Calculated properties

With r2SCAN, we obtain for the O2 interstitial in amorphous InGaZnO4 with a low mass density of 4.75 g cm⁻³ (charge -1, as a superoxide ion, with O bonded to Zn at 2.00 Å, and O bonded to Zn at 2.05 Å) (remark: a learned potential made the glass; in a larger cell the conduction band may take its electrons) an internuclear separation of the bonded O–O pair of 1.324 Å, a highest harmonic wavenumber of the defect with the host atoms frozen of 1202 1/cm and a mean QTAIM charge of those O atoms of -0.37 e. With r2SCAN, we obtain for interstitial oxygen in amorphous indium gallium zinc oxide (In:Ga:Zn = 2:1:1) (charge 0, as a peroxide ion, with O bonded to In at 2.12 Å, In at 2.22 Å, and O bonded to Zn at 2.01 Å, In at 2.16 Å) (remark: a learned potential made the glass) an internuclear separation of the bonded O–O pair of 1.473 Å, a highest harmonic wavenumber of the defect with the host atoms frozen of 902 1/cm and a mean QTAIM charge of those O atoms of -0.71 e.